compound & space group & functional & result \\
\hline
trigonal ordered InP0.5Sb0.5 & P3m1 & DFT-r2SCAN & elastic constant C44 21.18 GPa; Poisson's ratio (Voigt–Reuss–Hill average) 0.292; empirical-model Hv 3.810 GPa; longitudinal sound velocity v_l (polycrystalline) 4.054 km s⁻¹; transverse elastic wave velocity in the polycrystal 2.195 km s⁻¹; Θ_D (elastic) 233.9 K \\
rhombohedral Al2In3N2As3 & R3m & MACE-MPA-0 (machine-learned potential) & elastic constant C44 24.79 GPa; Poisson's ratio (Voigt–Reuss–Hill average) 0.338; empirical-model Hv 4.159 GPa; longitudinal sound velocity v_l (polycrystalline) 4.706 km s⁻¹; transverse elastic wave velocity in the polycrystal 2.329 km s⁻¹; Θ_D (elastic) 280.8 K \\
tetragonal Cu8Ni2RhRu & I4/mmm & MACE-MPA-0 (machine-learned potential) & elastic constant C44 98.44 GPa; Poisson's ratio (Voigt–Reuss–Hill average) 0.333; longitudinal sound velocity v_l (polycrystalline) 4.958 km s⁻¹; transverse elastic wave velocity in the polycrystal 2.482 km s⁻¹; Θ_D (elastic) 359.7 K \\
rhombohedral NiCo6Fe2Y3 & R-3m & PET-OMat-S (machine-learned potential) & elastic constant C44 38.37 GPa; Poisson's ratio (Voigt–Reuss–Hill average) 0.343; longitudinal sound velocity v_l (polycrystalline) 4.609 km s⁻¹; transverse elastic wave velocity in the polycrystal 2.255 km s⁻¹; Θ_D (elastic) 308.8 K \\
tetragonal Cd2Nb5 & I4/mmm & PET-OMat-S (machine-learned potential) & elastic constant C44 23.27 GPa; Poisson's ratio (Voigt–Reuss–Hill average) 0.377; longitudinal sound velocity v_l (polycrystalline) 4.123 km s⁻¹; transverse elastic wave velocity in the polycrystal 1.833 km s⁻¹; Θ_D (elastic) 229.1 K \\
Sr2NiPd & P63/mmc & MACE-MPA-0 (machine-learned potential) & elastic constant C44 8.17 GPa; Poisson's ratio (Voigt–Reuss–Hill average) 0.301 \\
trigonal CrRbTe2O8 & P-3 & PET-OMat-S (machine-learned potential) & elastic constant C44 13.42 GPa; Poisson's ratio (Voigt–Reuss–Hill average) 0.199; longitudinal sound velocity v_l (polycrystalline) 3.083 km s⁻¹; transverse elastic wave velocity in the polycrystal 1.890 km s⁻¹; Θ_D (elastic) 236.1 K \\
tetragonal HgPd6Pt & P4/mmm & PET-OMat-S (machine-learned potential) & elastic constant C44 58.19 GPa; Poisson's ratio (Voigt–Reuss–Hill average) 0.385; longitudinal sound velocity v_l (polycrystalline) 3.950 km s⁻¹; transverse elastic wave velocity in the polycrystal 1.706 km s⁻¹; Θ_D (elastic) 227.9 K \\
hexagonal AuCu7 & P-6m2 & SevenNet-l3i5 (machine-learned potential) & elastic constant C44 32.57 GPa; Poisson's ratio (Voigt–Reuss–Hill average) 0.404; longitudinal sound velocity v_l (polycrystalline) 4.343 km s⁻¹; transverse elastic wave velocity in the polycrystal 1.747 km s⁻¹; Θ_D (elastic) 252.4 K \\
tetragonal Lu2GeO2 & I4/mmm & MACE-MPA-0 (machine-learned potential) & elastic constant C44 6.74 GPa; Poisson's ratio (Voigt–Reuss–Hill average) 0.322 \\
cubic CuRh2Ge & Fm-3m & DFT-r2SCAN & elastic constant C44 93.90 GPa; Poisson's ratio (Voigt–Reuss–Hill average) 0.344; longitudinal sound velocity v_l (polycrystalline) 5.505 km s⁻¹; transverse elastic wave velocity in the polycrystal 2.682 km s⁻¹; Θ_D (elastic) 381.1 K \\
trigonal ordered Hg0.25Cd0.75Se0.5Te0.5 & P3m1 & DFT-PBEsol & elastic constant C44 11.95 GPa; Poisson's ratio (Voigt–Reuss–Hill average) 0.364; longitudinal sound velocity v_l (polycrystalline) 3.195 km s⁻¹; transverse elastic wave velocity in the polycrystal 1.479 km s⁻¹; Θ_D (elastic) 157.4 K \\
rhombohedral AlW6Ti & R-3m & PET-OMat-S (machine-learned potential) & elastic constant C44 70.18 GPa; Poisson's ratio (Voigt–Reuss–Hill average) 0.354; longitudinal sound velocity v_l (polycrystalline) 4.756 km s⁻¹; transverse elastic wave velocity in the polycrystal 2.259 km s⁻¹; Θ_D (elastic) 300.8 K \\
trigonal Mo4Co2Ta3 & P-3m1 & EAM (force field) & elastic constant C44 71.25 GPa; Poisson's ratio (Voigt–Reuss–Hill average) 0.317; longitudinal sound velocity v_l (polycrystalline) 4.918 km s⁻¹; transverse elastic wave velocity in the polycrystal 2.546 km s⁻¹; Θ_D (elastic) 340.1 K \\
hexagonal Al3Ag2Sr & P6/mmm & PET-OMat-S (machine-learned potential) & elastic constant C44 43.13 GPa; Poisson's ratio (Voigt–Reuss–Hill average) 0.263; longitudinal sound velocity v_l (polycrystalline) 4.728 km s⁻¹; transverse elastic wave velocity in the polycrystal 2.679 km s⁻¹; Θ_D (elastic) 323.5 K \\
tetragonal Zr8C4N & P-4m2 & SevenNet-l3i5 (machine-learned potential) & elastic constant C44 70.86 GPa; Poisson's ratio (Voigt–Reuss–Hill average) 0.283; longitudinal sound velocity v_l (polycrystalline) 6.656 km s⁻¹; transverse elastic wave velocity in the polycrystal 3.663 km s⁻¹; Θ_D (elastic) 482.0 K \\